Computed values

With DFT (r2SCAN), we obtain for a Cl interstitial (Cl_i) in hexagonal Ti5Si3 in P63/mcm (lowest-energy site, Cl coordinated by 6 Ti) a minimum Cl-Ti distance of 2.39 Å and a separation of the chlorine atom from the closest ideal Cl-neighboring titanium lattice site of 2.26 Å.
With PW6B95-D3(BJ)//ωB97X-D3(BJ), we obtain for the reactant complex of the gas-phase protolysis WH2Cp2 + HBr → WH2CpBr + CpH (calculated as a singlet) (remark: not checked against measurements) a ΔH(298 K) relative to separated reactants of -34.9 kJ/mol.
With HISS, we obtain for Cu substituting for Ti (Cu_Ti) in tetragonal TiSrO3 (total spin moment of 2 μB in the -1 charge state and 1 μB in the -2 charge state) (remark: depends on the cell's size; may include a distortion of the host itself) a configuration coordinate displacement ΔQ for the -1/-2 transition of 2.73 amu^½ Å and a peak atomic displacement for the -1/-2 charge-state pair of 0.18 Å.
Calculations on an In atom (bonded to 5 O; 2.57 Å from the defect) at an O vacancy (charge +2; the missing O was bonded to 2 In and 1 Zn; nearest metals Zn at 1.7 Å, In at 2.5 Å, In at 2.6 Å, In at 3.4 Å and In at 3.5 Å) in amorphous In-Ga-Zn oxide (In:Ga:Zn = 10:1:1) with LAK on r²SCAN geometries (remark: such values missed their lab check, which had only other elements; a learned potential made the glass) yield a ¹¹⁵In quadrupolar coupling constant C_Q of 210 MHz.